1. non-crystalline Ga2O3, O atom (neighbours Ga at 1.88 Å (which has 5 O), Ga at 1.89 Å (4 O), Ga at 1.95 Å (4 O); 2.91 Å from the defect) at an O vacancy (charge 0; the missing O was bonded to 3 Ga; nearest metals Ga at 2.1 Å, Ga at 2.1 Å, Ga at 2.3 Å, Ga at 3.0 Å and Ga at 3.2 Å): LAK with a full core hole on r²SCAN geometries (remark: such values missed their lab check; a learned potential made the glass) shift of the onset of the O K-edge absorption (relative to the same atom without the defect) -0.47 eV, shift of the centroid of the O K-edge absorption (relative to the same atom without the defect) -0.16 eV